First-principles data

monoclinic HfO2(001) on amorphous SiO2, Hf atom (bonded to 5 O at 1.96 to 2.17 Å; 1.9 Å from the defect's centre; 1.7 Å into the monoclinic HfO2 from the interface) at an O vacancy (charge +1; spin moment 1 μB; 0.8 Å into the monoclinic HfO2 from the interface) in a stack by HSE (remark: one small model of the interface) => q_IAO(Hf) in the ground state 1.36 e